Crystal & Space group & System & Theory & Remark & Result \\
\hline
PdYMg & P63/mmc & - & SCAN & - & density of states N(E) averaged over approximately EF ± 0.2 eV 0.669 states/eV per atom \\
Nb2CrCN2 & I4/mmm & - & DFT-PBEsol & - & density of states N(E) averaged over approximately EF ± 0.2 eV 0.427 states/eV per atom; degree of spin polarisation around EF 10.13 %; Voigt–Reuss–Hill shear modulus 137.6 GPa; Young's modulus (Voigt–Reuss–Hill average) 352.1 GPa; elastic tensor component C11 529.3 GPa; elastic tensor component C12 278.9 GPa \\
MnP-type vanadium monosulfide & - & under uniaxial strain of +1.6% in the [100] direction, other dimensions fixed & DFT-PBEsol & - & density of states N(E) averaged over approximately EF ± 0.2 eV 0.923 states/eV per atom; strain energy 2.449 meV/atom; uniaxial stress (+ tensile, − compressive) 3.918 GPa \\
Co3Ni3In2 & R3m & - & BEEF-vdW & - & density of states N(E) averaged over approximately EF ± 0.2 eV 1.476 states/eV per atom; degree of spin polarisation around EF -67.92 %; max. atomic spin moment ms 1.826 Bohr magnetons \\
Mo3Ta4Nb2 & P-3m1 & - & r2SCAN+rVV10 & - & density of states N(E) averaged over approximately EF ± 0.2 eV 0.883 states/eV per atom \\
FeCo2Si & Fm-3m & under +1.8% shear between [001] and [110] & optPBE-vdW & doubtful: the average over energy may be far from the value at the Fermi level itself, and can even change the other way & density of states N(E) averaged over approximately EF ± 0.2 eV 1.214 states/eV per atom \\
Ru3Mn & Pmmn & +2.4% biaxial (001) strain at constant perpendicular cell length & DFT-r2SCAN & doubtful & density of states N(E) averaged over approximately EF ± 0.2 eV 0.770 states/eV per atom; degree of spin polarisation around EF 7.23 %; max. atomic spin moment ms 3.251 Bohr magnetons; strain energy -128.8 meV/atom; average in-plane normal stress (+ tensile, − compressive) 0.405 GPa \\
PtNb2 & I4/mcm & - & DFT-PBEsol & - & density of states N(E) averaged over approximately EF ± 0.2 eV 0.935 states/eV per atom \\